(001)-oriented La2AsSe surface in I4_1/amd, t_film = 12.1 Å
functional: MS1
D(E) averaged from about 0.2 eV below to about 0.2 eV above EF: 0.388 states/eV per atom

Ni4Pd in Immm
functional: PBEsol
D(E) averaged from about 0.4 eV below to about 0.4 eV above EF: 1.499 states/eV per atom
spin polarization around the Fermi energy: -64.91 %
highest spin magnetic moment among all atomic sites: 0.712 Bohr magnetons

(010)-oriented Mg2CdZnS4 surface in Cm, t_film = 8.0 Å
functional: HSE06
calculated min. direct gap: 3.792 eV

Sn2Mo2S5Se3 in Cm
functional: LDA
remark: doubtful: it includes the strain energy of another functional's geometry
E_f: -0.5 eV per atom

Hf4IrAu in P4/mmm
functional: PBEsol
E_f: -0.5 eV per atom

TiMnO4 in P2/c
functional: r2SCAN+rVV10
remark: not the ground state
direction-averaged hole mass mh (harmonic mean): 2.041 m_e
highest spin magnetic moment among all atomic sites: 2.591 Bohr magnetons

Sc3GaAl4N8 in Cm, Sr substituting for Sc (site 1 of 3), 1 in 6
functional: r2SCAN+D3(BJ)-ATM
cell spin magnetic moment: 1 Bohr magnetons
highest spin magnetic moment among all atomic sites: 0.434 Bohr magnetons

Sb2S3 in P2_1/m, isolated sheet, thickness 1 layer
functional: r2SCAN+rVV10
direction-averaged hole mass mh (harmonic mean): 0.164 m_e

CmAs, (001) slab, ~12 Å thick, outermost Cm replaced by Er
functional: PBEsol+U
work function Φ: 4.1 eV

Na3Ag2AuC6 in C2/m
functional: PET-OMat-S (machine-learned potential)
B0: 42 GPa

LiZrSe2 in P-3m1, (11-20) surface, 11.0 Å film
functional: mBEEF
remark: doubtful: it includes the strain energy of another functional's geometry
E_surf: 0.6 J m-2

(100)-oriented CoTi2S4 surface in C2/m, t_film = 11.0 Å
functional: r²SCAN
net spin moment: 0.4 μB per atom

BaPdZnAl in R3m
functional: r2SCAN+SOC
calculated bandgap energy: 0.0 eV

Cu2Al3 in Fmmm
functional: rev-vdW-DF2
D(E) averaged from about 0.4 eV below to about 0.4 eV above EF: 0.339 states/eV per atom

Sc4AgAl3 in Pmmm, neutral Al vacancy (site 1 of 2), supercell of 32 atoms
functional: HSE12s
D(E) averaged from about 0.4 eV below to about 0.4 eV above EF: 0.536 states/eV per atom

(001)-oriented ScZrCoSi2 surface in C2/m, t_film = 8.2 Å
functional: PBEsol
work function Φ: 3.5 eV